Within r2SCAN meta-GGA, Ba2SrCaPd in P4/mmm, no. 123 is found to have an average volume of barium atoms by Bader partitioning of 40.1 Å³, an average volume of strontium atoms by Bader partitioning of 69.1 Å³, an average volume of calcium atoms by Bader partitioning of 36.3 Å³ and an average volume of palladium atoms by Bader partitioning of 50.2 Å³.